First-principles data

RbCaTiF6 (space group Imma) / r2SCAN+U shifted to the HSE06 gap / RI (long-wavelength limit) 1.47 / high-frequency dielectric constant ε∞ 2.15 / refractive index at a wavelength of 589 nm 1.48 / long-wavelength refractive-index anisotropy 0.031 / birefringence Δn at 589 nm 0.032 / Abbe coefficient 72
Na3Tl2AcO6 (space group C2/m) / r2SCAN shifted to the HSE06 gap / RI (long-wavelength limit) 2.08 / high-frequency dielectric constant ε∞ 4.34 / refractive index at a wavelength of 589 nm 2.23 / long-wavelength refractive-index anisotropy 0.112 / birefringence Δn at 589 nm 0.136 / photon energy hν at the 1 per micron onset of direct absorption 2.42 eV
Na3SmDy2Se6 (space group C2/m) / r2SCAN+rVV10 shifted to the HSE06 gap / RI (long-wavelength limit) 2.38 / high-frequency dielectric constant ε∞ 5.65 / refractive index at a wavelength of 589 nm 2.54 / long-wavelength refractive-index anisotropy 0.135 / birefringence Δn at 589 nm 0.185 / Abbe coefficient 11
Cu2(HF)2(HF2)F2 (space group C2/c) / r2SCAN shifted to the HSE06 gap / RI (long-wavelength limit) 2.38 / high-frequency dielectric constant ε∞ 5.67 / refractive index at a wavelength of 589 nm 1.24 / long-wavelength refractive-index anisotropy 1.348 / birefringence Δn at 589 nm 0.496 / photon energy hν at the 1 per micron onset of direct absorption 0.65 eV
BaSe3 (space group P-421m) / r2SCAN+rVV10 shifted to the HSE06 gap / RI (long-wavelength limit) 2.71 / high-frequency dielectric constant ε∞ 7.35 / refractive index at a wavelength of 589 nm 3.05 / long-wavelength refractive-index anisotropy 0.085 / birefringence Δn at 589 nm 0.150 / photon energy hν at the 1 per micron onset of direct absorption 2.16 eV
pyrochlore La2Zr2O7 / r2SCAN shifted to the HSE06 gap / RI (long-wavelength limit) 2.03 / high-frequency dielectric constant ε∞ 4.13 / refractive index at a wavelength of 589 nm 2.07 / Abbe coefficient 40 / photon energy hν at the 1 per micron onset of direct absorption 5.83 eV / calculated absorption onset energy minus bandgap 0.22 eV
LiCaRhF6 (space group P-31c) / r2SCAN shifted to the HSE06 gap / RI (long-wavelength limit) 1.55 / high-frequency dielectric constant ε∞ 2.41 / refractive index at a wavelength of 589 nm 1.57 / long-wavelength refractive-index anisotropy 0.013 / birefringence Δn at 589 nm 0.014 / Abbe coefficient 59
C6H18Cl4CoN2 (space group P-1) / r2SCAN+rVV10 shifted to the HSE06 gap / RI (long-wavelength limit) 1.57 / high-frequency dielectric constant ε∞ 2.45 / refractive index at a wavelength of 589 nm 1.58 / long-wavelength refractive-index anisotropy 0.014 / birefringence Δn at 589 nm 0.015 / Abbe coefficient 64
LiSrScBr6 (space group P-31c) / r2SCAN+rVV10 shifted to the HSE06 gap / RI (long-wavelength limit) 1.85 / high-frequency dielectric constant ε∞ 3.43 / refractive index at a wavelength of 589 nm 1.90 / long-wavelength refractive-index anisotropy 0.004 / birefringence Δn at 589 nm 0.003 / Abbe coefficient 25
C7H6N6O2 (space group P-1) / r2SCAN+rVV10 shifted to the HSE06 gap / RI (long-wavelength limit) 1.84 / high-frequency dielectric constant ε∞ 3.39 / refractive index at a wavelength of 589 nm 1.92 / long-wavelength refractive-index anisotropy 0.526 / birefringence Δn at 589 nm 0.652 / Abbe coefficient 11
SrBi4S7 (space group Cm) / r2SCAN shifted to the HSE06 gap+SOC / RI (long-wavelength limit) 3.32 / high-frequency dielectric constant ε∞ 11.0 / refractive index at a wavelength of 589 nm 4.09 / long-wavelength refractive-index anisotropy 0.277 / birefringence Δn at 589 nm 0.508 / photon energy hν at the 1 per micron onset of direct absorption 1.35 eV
MgMn4O8 (space group Imm2) / r2SCAN+U shifted to the HSE06 gap / RI (long-wavelength limit) 2.23 / high-frequency dielectric constant ε∞ 4.99 / refractive index at a wavelength of 589 nm 2.38 / long-wavelength refractive-index anisotropy 0.183 / birefringence Δn at 589 nm 0.190 / photon energy hν at the 1 per micron onset of direct absorption 2.51 eV
Cs2AgBiF6 (space group Fm-3m) / r2SCAN shifted to the HSE06 gap / RI (long-wavelength limit) 1.65 / high-frequency dielectric constant ε∞ 2.73 / refractive index at a wavelength of 589 nm 1.68 / Abbe coefficient 35 / photon energy hν at the 1 per micron onset of direct absorption 5.17 eV / calculated absorption onset energy minus bandgap 0.86 eV
BaMo(PO4)2 (space group C2/m) / r2SCAN+U shifted to the HSE06 gap / RI (long-wavelength limit) 1.81 / high-frequency dielectric constant ε∞ 3.29 / refractive index at a wavelength of 589 nm 1.86 / long-wavelength refractive-index anisotropy 0.108 / birefringence Δn at 589 nm 0.136 / photon energy hν at the 1 per micron onset of direct absorption 3.35 eV
CdAlSbPo (space group R3m) / r2SCAN+rVV10 shifted to the HSE06 gap / RI (long-wavelength limit) 3.22 / high-frequency dielectric constant ε∞ 10.4 / refractive index at a wavelength of 589 nm 3.86 / long-wavelength refractive-index anisotropy 0.106 / birefringence Δn at 589 nm 0.197 / photon energy hν at the 1 per micron onset of direct absorption 1.02 eV
AgZn2AlO4 (space group I-42m) / r2SCAN shifted to the HSE06 gap / RI (long-wavelength limit) 1.93 / high-frequency dielectric constant ε∞ 3.72 / refractive index at a wavelength of 589 nm 2.01 / long-wavelength refractive-index anisotropy 0.029 / birefringence Δn at 589 nm 0.019 / photon energy hν at the 1 per micron onset of direct absorption 2.47 eV
Pb2Bi2S5 (space group P-3m1) / r2SCAN shifted to the HSE06 gap+SOC / RI (long-wavelength limit) 4.03 / high-frequency dielectric constant ε∞ 16.3 / refractive index at a wavelength of 589 nm 4.85 / long-wavelength refractive-index anisotropy 0.215 / birefringence Δn at 589 nm 0.168 / photon energy hν at the 1 per micron onset of direct absorption 0.79 eV
Ce2Te7O17Br2 (space group P2/c) / r2SCAN shifted to the HSE06 gap / RI (long-wavelength limit) 2.14 / high-frequency dielectric constant ε∞ 4.59 / refractive index at a wavelength of 589 nm 2.28 / long-wavelength refractive-index anisotropy 0.052 / birefringence Δn at 589 nm 0.069 / photon energy hν at the 1 per micron onset of direct absorption 2.52 eV
LaCuMg2Se4 (space group Cmcm) / r2SCAN shifted to the HSE06 gap / RI (long-wavelength limit) 2.67 / high-frequency dielectric constant ε∞ 7.13 / refractive index at a wavelength of 589 nm 2.93 / long-wavelength refractive-index anisotropy 0.099 / birefringence Δn at 589 nm 0.144 / photon energy hν at the 1 per micron onset of direct absorption 2.37 eV
Ag5BiF8 (space group I-4m2) / r2SCAN shifted to the HSE06 gap / RI (long-wavelength limit) 1.86 / high-frequency dielectric constant ε∞ 3.47 / refractive index at a wavelength of 589 nm 1.92 / long-wavelength refractive-index anisotropy 0.028 / birefringence Δn at 589 nm 0.035 / Abbe coefficient 19
Na2HfTeO6 (space group R-3) / r2SCAN shifted to the HSE06 gap / RI (long-wavelength limit) 1.85 / high-frequency dielectric constant ε∞ 3.43 / refractive index at a wavelength of 589 nm 1.88 / long-wavelength refractive-index anisotropy 0.005 / birefringence Δn at 589 nm 0.005 / Abbe coefficient 44
SrTiF6·2H2O (space group P2_1/c) / r2SCAN shifted to the HSE06 gap / RI (long-wavelength limit) 1.50 / high-frequency dielectric constant ε∞ 2.26 / refractive index at a wavelength of 589 nm 1.52 / long-wavelength refractive-index anisotropy 0.014 / birefringence Δn at 589 nm 0.015 / Abbe coefficient 58
Rb2LiDyCl6 (space group P2_1/c) / r2SCAN+rVV10 shifted to the HSE06 gap / RI (long-wavelength limit) 1.69 / high-frequency dielectric constant ε∞ 2.86 / refractive index at a wavelength of 589 nm 1.71 / long-wavelength refractive-index anisotropy 0.002 / birefringence Δn at 589 nm 0.002 / Abbe coefficient 45
K5CoPoO2 (space group P4/mmm) / r2SCAN+rVV10 shifted to the HSE06 gap / RI (long-wavelength limit) 1.88 / high-frequency dielectric constant ε∞ 3.54 / refractive index at a wavelength of 589 nm 2.09 / long-wavelength refractive-index anisotropy 0.064 / birefringence Δn at 589 nm 0.276 / photon energy hν at the 1 per micron onset of direct absorption 2.17 eV